Simulation summary

aqueous-phase complex formation equilibrium [Ce(H2O)8]³⁺ + C5H8NO2⁻ ⇄ [Ce(C5H8NO2)(H2O)7]²⁺ + H2O, ligand, in any protonation state: L-prolinate by PBE0-D3(BJ)/SMD//B3LYP-D4 with 12 explicit outer waters (remark: the same calculation in ωB97M-V/SMD missed its lab check; the method's mean absolute error on like measurements is 3.3 log units) -> log10 of the stability constant at 25 °C 3.3
a-In-Ga-O (cation ratio In:Ga = 1:2), O atom (bonded to 1 In and 2 Ga; 2.56 Å from the defect) at interstitial H (charge -1; as a hydroxyl; nearest metals Ga at 2.4 Å, Ga at 2.4 Å, Ga at 2.5 Å, In at 2.6 Å and Ga at 3.1 Å) by LAK on r²SCAN geometries (remark: such values missed their lab check; a learned potential made the glass; metals trap two of the electrons, and in HSE06 such forms are almost never as stable as charge +1; includes a lasting rearrangement of the glass) -> ¹⁷O quadrupole coupling constant (C_Q) 5.56 MHz
gas-phase dissociative ionization e⁻ + BMe2(dmp) → BMe2 + dmp⁺ (rearranged) + 2 e⁻, dmp: 3-dimethylaminopropyl by r²SCAN-D4//ωB97X-D3(BJ) (remark: not checked against measurements) -> thermochemical onset at 0 K 9.61 eV
HfZrO4 (No. 7), V_O–La_Zr center, O position, neighbour shell 1 Hf + 2 Zr averaging 2.11 Å, spin moment 0 μB at q = +1, 1 μB at q = 0 by HISS + one-dimensional multiphonon theory with HSE06 coupling (remark: such values missed their lab check badly, and real capture can be far faster) -> direct multiphonon electron capture cross-section at room temperature, charge state +1 4.3e-15 cm²
the aqueous cleavage of the Sn-O bond of Sn(CH3)2(OH)-OSn(OH)2CH3 (a cluster model of a tin-oxo resist) by HF, 3 further explicit waters, etchant at 1 mol/L, a path on which the metal first binds the new group by ωB97M-V/SMD//B3LYP-D4 (remark: this method missed its lab check; the metal has fewer neighbors than in many solids, so may react far more easily than its film; the metal may hold too few waters; ωB97M-V's barriers on metals are below measured ones; forms with a further bridge, which can be much lower, were left out) -> overall free-energy barrier ΔG‡ (25 °C, largest climb from the reactants or any earlier minimum) 28.6 kJ/mol, per-bond log10 TST rate (rate in s⁻¹) for 1 M etchant at T = 25 °C 7.8
fluorinated wurtzite ZnO(0001), with 5.6 bridging F per nm², etch step *ZnF2 + *O + HF(g) + H2O(g) → *ZnF2-F + *O-H + H2O(g), where F is shared with Zn and Zn (HF splitting its H-F bond over ZnF2 and O, with H2O as the proton's relay), 1.08 nm² cell by RPBE//r²SCAN+rVV10 (remark: not checked against measurements; other bonds change too; the polar slab has an unscreened field; the product isn't quite the equation's) -> reaction energy ΔE = E(separated products) − E(separated reactants) -0.19 eV, reaction energy before product desorption, relative to the separated reactants -0.76 eV, desorption energy of the gaseous reaction product 0.56 eV
diamond-cubic Ge, Ce on Ge's site by DFT (r2SCAN) -> nearest-neighbour distance dNN of Ce (neighbour: Ge), charge +1 2.76 angstrom, off-centre displacement of the Ce atom at charge +1 1.24 angstrom, nearest-neighbour distance dNN of Ce (neighbour: Ge), charge -1 2.79 angstrom, off-centre displacement of the Ce atom at charge -1 1.17 angstrom
bare monoclinic HfO2(-111), ligand transfer O* + SiF4 → O-SiF3* + F*, which hands F to a top Hf atom (originally bonded to 6 O), 1.31 nm² cell by r²SCAN+rVV10 (remark: the saddle covers only a later part of the step) -> difference in zero-point energy between the transition state and the adsorbed state (TS minus adsorbed) -0.02 eV, ZPE(TS) − ZPE(separated reactants) 0.03 eV
the gas-phase oxidative addition MoI4 + N2H4 → Mo(NH2)2I4 by r²SCAN-D4//ωB97X-D3(BJ) (remark: the same calculation in ωB97M-V missed its lab check on activation energies; DFT didn't confirm the whole path; spin-contaminated) -> ΔHTS (298 K, singlet, step 1 of 2, vs. separated reactants) 7.6 kJ/mol
HfO2:(La,H) in the polar Pca2₁ phase, 3.12% cation-site La and 1.56% anion-site H, σ = 0, Hf31LaO63H SQS (one configuration), monodomain, direction 1 = longest axis, direction 3 = +P defined from the fluorite structure by hybrid DFT (HSE06) (remark: not checked against measurements) -> elastic tensor component C44 98 GPa, elastic tensor component C55 87 GPa, elastic tensor component C66 129 GPa
B-Nb2O5 (No. 15), Co_Nb by DD-RSH-CAM (remark: less sure for a partly filled d or f shell; an unsure finite-size correction; the carriers may be the host's own; a charge may not be stable; this method missed its lab check) -> charge-state transition level (6+/5+) referenced to the VBM 0.54 eV, charge-state transition level (6+/5+) under the CBM 4.27 eV
NbSi2 (P6222), free-standing 0.79 nm thick (10-10) film, 11 atomic layers, both faces Si-terminated and cut 0.66 Å above the next Si layer by RPBE on rescaled r²SCAN geometries -> electronic density of states at the Fermi energy, N(EF) 0.495 states/(eV atom)
a Si vacancy near the interface of pseudomorphic Si0.5Ge0.5 on Si(001), 2.1 Å into the Si0.5Ge0.5 from interface 1, at a site bonded to 1 Ge + 3 Si by HISS (remark: one site in one model; the same calculation in HSE06 missed its lab check) -> ε(0/-1) − E_VBM, Si0.5Ge0.5 0.49 eV, ε(-1/-2) − E_VBM, Si0.5Ge0.5 0.91 eV
Si-Si scission by NH2O⁻(aq) (Si model cluster: SiH2F-SiH3), 3 added explicit waters, c(etchant) = 1 mol/L, along the associative path by r²SCAN-D4/SMD//B3LYP-D4 (remark: this method missed its lab check) -> G_rel of the reactant complex (RC) at 25 °C, with the infinitely separated reactants set to zero 21.5 kJ/mol, free-energy difference at 25 °C (first intermediate, an adduct, minus separated reactants) -18.3 kJ/mol, Gibbs energy at 25 °C of the second transition state, where the silicon–oxygen bond forms, referenced to infinitely separated reactants 12.5 kJ/mol, free energy of intermediate 2 (an adduct) with respect to the isolated reactants at 25 °C 2.9 kJ/mol, ΔG_rel(TS3) vs. separated reactants, Si-Si dissociation, 25 °C 16.4 kJ/mol, relative free energy ΔG of the bond-cleaved intermediate Int3 bearing a new group on the centre at 25 °C (separated reactants taken as zero) -24.6 kJ/mol
an O vacancy in amorphous Ga-Sn-Zn oxide (Ga:Sn:Zn = 1:2:4), mean over sites by HISS (remark: a learned potential made the glass; not checked against measurements; some of its traps are shallow in r2SCAN, and may ionise in a larger cell) -> charge-state transition level (2+/0) under the CBM 0.28 eV, (+2/0) charge transition level below the conduction band minimum, after any downhill hop in each charge state 0.30 eV, Ec − Et(+2/0), both charges kept at one site 0.51 eV
amorphous indium gallium zinc oxide with an atomic ratio of In:Ga:Zn = 1:2:1, O atom (bonded to 1 In, 1 Ga and 2 Zn; 3.27 Å from the defect) at interstitial H (charge +1; as a hydroxyl; nearest metals Ga at 2.5 Å, Ga at 2.5 Å, Zn at 2.9 Å, In at 3.0 Å and In at 4.0 Å) by DFT (r2SCAN) (remark: such values missed their lab check; a learned potential made the glass; includes a lasting rearrangement of the glass) -> ¹⁷O quadrupole coupling constant (C_Q) 1.35 MHz, quadrupolar asymmetry parameter ηQ 0.18